formula; system; theory; remark; parent bulk phase energy with the monoclinic (P21/c) bulk set to zero [meV per cation]
t-HfO₂ (100) slab in vacuum (P42/nmc, 8 cation layers); 4 adsorbed H₂O per face per 37 Å² surface unit cell, indices based on a 3.6 × 3.6 × 5.2 Å unit cell; r2SCAN+rVV10; not checked against measurements; 127.8